RPBE//rev-vdW-DF2 run on *SiH(CH3)3 → *Si(CH3)3 + *H over Ru(0001) (remark: it probably has a faster way to split; the saddle is mainly another motion than the bond's breaking; the reactant is unbound in this method, so this means little) finished: forward barrier Ea,fwd, referenced to the adsorbed reactant = 0.00 eV
optB88-vdW//rev-vdW-DF2 run on the reaction Zn(C2H5)* → Zn* + C2H5* on Mo(110) (remark: the same calculation in rev-vdW-DF2 missed its lab check) finished: forward barrier Ea,fwd, referenced to the adsorbed reactant = 0.25 eV